Computed values

formula & space group & case & theory & remark & result \\
\hline
DyMn$_{12}$(101) slab & I-4m2 & terminated by half a layer of Mn over Mn and 2 Mn & r²SCAN & - & workfunction 4.17 eV \\
CdBeTe$_{2}$ & I-42d & native cadmium interstitial (Cd$_{i}$) & HSE & - & ε(+2/+1) − E$_{v}$ 1.12 eV; E$_{c}$ − ε(+2/+1) 1.61 eV; ε(+1/0) − E$_{v}$ 1.64 eV; E$_{c}$ − ε(+1/0) 1.09 eV; ε(0/-2) − E$_{v}$ 2.46 eV; E$_{c}$ − ε(0/-2) 0.28 eV \\
InGa$_{2}$Te$_{3}$ & C2/m & missing gallium atom (v$_{Ga}$), site multiplicity 4, Wyckoff letter i, coordinates 0.24, 0, 0.29 & r²SCAN+rVV10 with HSE06 band edges & further charges may be stable & ZPL energy for hole capture by the -2 charge state 1.42 eV; relaxation energy E$_{rel}$ (hole capture, initial charge -2) 0.39 eV; average phonon energy ⟨ħω⟩ for hole trapping at a defect of charge -2 9 meV; lower bound on the electron–phonon coupling strength (Huang–Rhys S) for hole capture at defect charge -2 43.9; classical hole capture barrier from the configuration coordinate diagram (initial charge -2) 0.68 eV; free-to-bound emission peak (radiative hole capture, initial q = -2) 1.03 eV \\
monoclinic ZrO2 & P21/c & C on O's site next to Ga on Zr's site & HSE & - & metastable ε(-1/-2) − E$_{v}$ 3.46 eV; metastable E$_{c}$ − ε(-1/-2) 1.75 eV; metastable ε(-2/-3) − E$_{v}$ 3.21 eV; metastable E$_{c}$ − ε(-2/-3) 1.99 eV \\
CaMgGe & Pnma & cobalt substituting for magnesium (Co$_{Mg}$), at the allowed chemical potentials that minimize its formation energy & r²SCAN with HSE06 band edges & further charges may be stable & ΔH$_{f}$ (E$_{F}$ = E$_{VBM}$ + E$_{g}$/2) 0.89 eV \\
C$_{28}$H$_{26}$Mn$_{2}$N$_{4}$O$_{10}$(011) slab & P-1 & terminated by H (out of CH) over 2 H (out of C$_{3}$H$_{3}$O), 2 H, half a layer of C, C$_{3}$HO (out of C$_{3}$H$_{3}$O), H, C (out of CH) and CHNO, from the bulk band edges & r²SCAN+rVV10 & - & ionisation energy 3.99 eV \\
Cu$_{2}$GeSe$_{3}$ & Cc & germanium antisite on the selenium site (Ge$_{Se}$), under growth conditions most conducive to the defect, on the 4a site at (0.38, 0.08, 0.13) & r²SCAN with HSE06 band edges & further charges may be stable & formation energy (charge -2, Fermi level at VBM) 1.87 eV \\
Mg$_{4}$Sb$_{2}$O$_{9}$ & P-3c1 & hydrogen interstitial (H$_{i}$), at the allowed chemical potentials that minimize its formation energy & r²SCAN with HSE06 band edges & further charges may be stable & formation energy (charge +1, Fermi level at VBM) -2.03 eV; formation energy (charge -1, Fermi level at VBM) 6.62 eV \\
Ca2NF & Fd-3m & Gd on Ca's site & r²SCAN with HSE06 band edges & - & number of unpaired electrons outside 4f shells in charge state +1 0.00; number of unpaired electrons outside 4f shells in charge state 0 1; number of unpaired electrons outside 4f shells in charge state -1 0.00 \\
beta-Si3N4 & P63/m & Hf on Si's site next to O on N's site & HSE & the host may rearrange around Hf_Si–O_N(-1) & ε(+1/-1) − E$_{v}$ 3.80 eV; E$_{c}$ − ε(+1/-1) 1.97 eV; ε(-1/-3) − E$_{v}$ 4.42 eV; E$_{c}$ − ε(-1/-3) 1.35 eV \\
cassiterite (SnO$_{2}$) & - & titanium interstitial (Ti$_{i}$) & r²SCAN with HSE06 band edges & further charges may be stable & ε(+4/+3) − E$_{v}$ 2.08 eV; E$_{c}$ − ε(+4/+3) 0.76 eV \\
Pd2Si & P-62m & dilute Au solute & r²SCAN & it replaces Pd; with a chemical potential of -1.02 eV for the replaced atom & ΔH$_{sol}$ (elemental solute reference) -0.07 eV \\